Task: estimate the HSE06 at r²SCAN's lattice result for the O–In complex (O$_{i}$–In$_{Si}$) in diamond cubic Si (q = +1, point group Cs) (remark: the structure may be metastable in r2SCAN).
Answer: mean distance from O to 2 Si neighbours (for the defect's O, 64-site cell, one k-point) 1.655 Å

Q: What does HSE06 at r²SCAN's lattice give for the O–Ge complex (O$_{N}$–Ge$_{Si}$) in beta-Si$_{3}$N$_{4}$ in No. 176 (q = -1, point group Cs)?
A: The mean distance from O to 2 Si neighbours (for the defect's O) is 1.634 Å.

Q: What does PBEsol at r²SCAN's lattice give for the P–O complex (P$_{C}$–O$_{C}$) in 4H-SiC (4H structure, charge state +1, defect point group C1)?
A: The mean distance from O to 2 Si neighbours (for the defect's O) is 1.698 Å.